First-principles data

Y3LuC3 [Cc] by r2SCAN meta-GGA -> average volume per atom 17 Å^3/atom
Al3Ga3S6TeSe2 [Cm] by DFT-LDA -> hole conductivity effective mass (directional harmonic mean) 0.717 m_e
NiLu₂O₄ [Fmmm, #69] by HSE06 hybrid DFT -> calculated band gap 2.9 eV
AlB4N5 [I-4], -3% uniaxial strain along [001] by TASK -> hole conductivity effective mass (directional harmonic mean) 0.584 m_e
HfAg₃NaS₄ [P-43m, #215] by TPSSh -> calculated band gap 2.2 eV
Ag5Al3 [C2/m] by DFT (PBEsol) -> electronic DOS in a window of about ±0.2 eV centered on the Fermi energy 0.256 states/eV per atom
MnCrCaP₂ [I-4m2, #119] by MS-PBEl -> magnetic moment per atom 0.7 μ_B/atom
ZnTl₂F₄ [I4/mmm, #139], -2% biaxial strain in the (001) plane by HSE06 hybrid DFT -> average volume per atom 17 Å^3/atom
CrNb₂Ti₂N₅ [R-3m, #166], R-3m order with 29% unlike pairs by r2SCAN meta-GGA -> calculated band gap 0.0 eV
TaMoIr2Co4 [Amm2] by SevenNet-0 (machine-learned potential) -> frequency of the lowest Γ-point optical mode (negative values denote imaginary frequencies) 48.97 cm⁻¹
CdS [R3m, #160] by sX-LDA -> calculated min. direct gap 1.747 eV; vs experiment: CdS (greenockite, P63mc): band gap = 2.4 eV
Sn3PtS2Se6 [P2/m] by TASK -> calculated min. direct gap 1.184 eV